Calculations on Zr3As2 [Pnma] with r²SCAN yield an average Bader charge of Zr of 1.21 e and an average Bader charge of As of -1.81 e. Calculations on KCeNiS3 [#63] with r²SCAN yield an average Bader charge of K of 0.84 e, an average Bader charge of Ce of 1.91 e, an average Bader charge of Ni of 0.54 e and an average Bader charge of S of -1.09 e. Calculations on NaAgThBr6 [#102] with r2SCAN+rVV10 yield an average Bader charge of Na of 0.87 e, an average Bader charge of Ag of 0.57 e, an average Bader charge of Th of 2.47 e and an average Bader charge of Br of -0.65 e. With r²SCAN, we obtain for Zr3ZnAl3 [#12] an average Bader charge of Zr of 1.07 e, an average Bader charge of Zn of -1.63 e and an average Bader charge of Al of -0.53 e. With r²SCAN, we obtain for YFe2Ni [#166] an average Bader charge of Y of 1.52 e, an average Bader charge of Fe of -0.35 e and an average Bader charge of Ni of -0.81 e. With r2SCAN+rVV10, we obtain for C10H5FO3 [#2] an average Bader charge of C of 0.36 e, an average Bader charge of H of 0.13 e, an average Bader charge of O of -1.18 e and an average Bader charge of F of -0.69 e. With r2SCAN+rVV10, we obtain for C10H15CaNO9P2 [P-1] an average Bader charge of Ca of 1.68 e, an average Bader charge of C of 0.10 e, an average Bader charge of P of 3.69 e, an average Bader charge of O of -1.45 e, an average Bader charge of N of -1.03 e and an average Bader charge of H of 0.27 e. Calculations on Fe14CoGe [#65] with r²SCAN yield an average Bader charge of Fe of 0.05 e, an average Bader charge of Co of -0.19 e and an average Bader charge of Ge of -0.46 e.